mBEEF gives the neutral Te vacancy in tetragonal Zr3Te2 (space group I4/mmm) (Zr-rich environment, 25 atoms per supercell) (remark: doubtful: it includes the strain energy of another functional's geometry) a formation energy of 1.15 eV.

GGA-PBEsol gives a neutral Zn-on-Ge antisite (site 1 of 2) in Zn3In2Ge3N8 (space group Cmm2) (32-atom cell, from the pure elements) a formation energy of 0.15 eV.

GGA-PBEsol predicts that trigonal SrCaCu2As2 (space group P-3m1) has a density of states within about 0.4 eV of the Fermi level of 0.192 states/eV per atom.

r²SCAN gives Zn at the Cu position in tetragonal ZrRhCuSi2 (space group I-4m2) (1 in every 5 substituted) a lattice constant a of 3.773 Å, a lattice constant c of 10.39 Å, a mean distance from the doped site to its 8 nearest neighbours of 2.540 Å and a change in volume per atom of 0.527 %.